formula, system, theory, "Δ‡S at 298 K and 1 bar (singlet PES, referenced to separated reactants) [J/(mol K)]", ZPE(TS) − ΣZPE(isolated reactants) for the singlet path [kJ mol⁻¹]
gas-phase protolysis YCp3 + HCl → YCp2Cl + CpH, -, ωB97X-D3(BJ), -134.5, -1.1
the gas-phase reaction Mo(MeCp)(CO)(NO) + Si(OH)(OSiH3)3 → MoH(OSi(OSiH3)3)(MeCp)(CO)(NO), second reactant: a molecular model of a lone silanol; surface modeled: silica, ωB97X-D3(BJ), -229.1, -4.9